{"formula": "(110)-oriented I1 S2 Sb1 Sr1 surface", "sg": "P21/m", "case": "16.8 Å thick film", "xc": "SOGGA", "conduction band minimum below the vacuum level [eV]": 3.96}